Calculated properties

VTaC₂ in #123
functional: PBE
E_f: -0.53 eV/atom

ScAl₃O₆ in #146
functional: r2SCAN
theoretical bandgap energy: 5.75 eV